Computed values

Within PBEsol, the (010) surface of orthorhombic Ni2GaBi in Pmc21, #26 (18.0 Å film) is found to have a surface energy σ of 0.80 J m-2.
Within MACE-MPA-0 (machine-learned potential), the (110) surface of orthorhombic Fe2PtPd in Pmmm, #47 (4.3 Å film) is found to have a surface energy σ of 1.62 J m-2.
Within PBEsol, the (100) surface of orthorhombic Mo2Re in Fmmm, #69 (6.2 Å film) is found to have a surface energy σ of 3.28 J m-2.
The (110) surface of Pb2MgSeTe2 in I4mm (6.3 Å film) was studied in PBE, where its surface energy σ equals 0.11 J m-2.
The (100) surface of orthorhombic Si3C2Ge in Imm2, #44 (4.8 Å film) was studied in PBEsol, where its surface energy σ equals 1.82 J m-2.
Within SevenNet-l3i5 (machine-learned potential), the (001) surface of orthorhombic Li2HOI in Pnma, #62 (9.9 Å film) is found to have a surface energy σ of 0.21 J m-2.
The (010) surface of monoclinic GeSi2N4 in P21/m, #11 (7.5 Å film) was studied in PET-MAD-S 1.6 (machine-learned potential), where its surface energy σ equals 2.74 J m-2.
Within PBE+D3, the (100) surface of tetragonal Mg3H2Cl4 in I4/mmm, #139 (3.6 Å film) (remark: doubtful: it includes the strain energy of another functional's geometry) is found to have a surface energy σ of 0.42 J m-2.
Within MACE-MPA-0 (machine-learned potential), the (11-20) surface of PdAg3 in P-6m2 (5.6 Å film) is found to have a surface energy σ of 0.99 J m-2.
The (110) surface of MgO (19.3 Å film) was studied in PBEsol (remark: doubtful: it includes the strain energy of another functional's geometry), where its surface energy σ equals 2.36 J m-2. In the lab, MgO (Fm-3m) shows a mean surface energy of 1 J/m² (298 K, in vacuum).
Within PET-OMat-S (machine-learned potential), the (010) surface of orthorhombic Fe2Co2PtNi in Amm2, #38 (7.3 Å film) is found to have a surface energy σ of 2.32 J m-2.
Within SevenNet-l3i5 (machine-learned potential), the (110) surface of cubic Fe3Ni in Fm-3m, #225 (4.0 Å film) is found to have a surface energy σ of 1.42 J m-2.
The (100) surface of orthorhombic Pt2GeSi in Pmma, #51 (7.3 Å film) was studied in LDA (remark: doubtful: it includes the strain energy of another functional's geometry), where its surface energy σ equals 0.94 J m-2.
Within PET-MAD-S 1.6 (machine-learned potential), the (111) surface of Au (14.2 Å film) is found to have a surface energy σ of 0.83 J m-2. Measurements on Au (fcc, Fm-3m) find a mean surface energy of 1.4 J/m² (solid surface tension).
Within LDA, the (10-10) surface of NiAs-type SnCu in P63/mmc (7.1 Å film) is found to have a surface energy σ of 1.09 J m-2.
Within EAM (force field), the (0001) surface of hexagonal Ti3Pb in P63/mmc, #194 (7.1 Å film) is found to have a surface energy σ of 0.84 J m-2.
The (110) surface of Fe2CoPd in P4/mmm (3.8 Å film) was studied in PET-OMat-S (machine-learned potential), where its surface energy σ equals 1.97 J m-2.
Within PET-MAD-S 1.6 (machine-learned potential), the (110) surface of B2 ScCd in Pm-3m, #221 (12.3 Å film) is found to have a surface energy σ of 1.24 J m-2.
Within MACE-MPA-0 (machine-learned potential), the (100) surface of SrRuO3 in Pnma (5.5 Å film) is found to have a surface energy σ of 1.07 J m-2.
Within PBE, the (100) surface of tetragonal ZrBrCl in P4/nmm, #129 (7.0 Å film) is found to have a surface energy σ of 0.06 J m-2.
The (001) surface of tetragonal NaReO4 in I41/a, #88 (8.7 Å film) was studied in r²SCAN, where its surface energy σ equals 0.24 J m-2.
The (110) surface of MnRhP4 in P2/m (7.3 Å film) was studied in PBE+rVV10L (remark: doubtful: it includes the strain energy of another functional's geometry), where its surface energy σ equals 1.64 J m-2.
The (100) surface of tetragonal Ti2CO2 in I-4m2, #119 (6.5 Å film) was studied in MACE-MPA-0 (machine-learned potential), where its surface energy σ equals 0.14 J m-2.
Within PBEsol, the (110) surface of orthorhombic Li2GeO3 in Cmc21, #36 (4.8 Å film) is found to have a surface energy σ of 0.92 J m-2.
Within PBEsol, the (100) surface of orthorhombic Ge2SiC in Pmn21, #31 (9.3 Å film) is found to have a surface energy σ of 1.40 J m-2.
The (001) surface of tetragonal MoNi4 in I4/m, #87 (3.5 Å film) was studied in PBEsol, where its surface energy σ equals 2.91 J m-2.
The (010) surface of Zn5S4Se in Cm (5.7 Å film) was studied in PBE (remark: doubtful: it includes the strain energy of another functional's geometry), where its surface energy σ equals 0.52 J m-2.
The (001) surface of monoclinic NiWO4 (9.9 Å film) was studied in PBE, where its surface energy σ equals 1.09 J m-2.
Within SevenNet-0 (machine-learned potential), the (11-20) surface of PdNiSi4 in R-3m (5.9 Å film) is found to have a surface energy σ of 0.74 J m-2.
The (110) surface of half-Heusler HfNiSi (4.0 Å film) was studied in rev-vdW-DF2 (remark: doubtful: it includes the strain energy of another functional's geometry), where its surface energy σ equals 2.44 J m-2.
Within LDA, the (110) surface of orthorhombic PtNiGeSi in Pmc21, #26 (9.1 Å film) is found to have a surface energy σ of 1.60 J m-2.
The (110) surface of NaBi in P4/mmm (7.3 Å film) was studied in PBEsol (remark: doubtful: it includes the strain energy of another functional's geometry), where its surface energy σ equals 0.48 J m-2.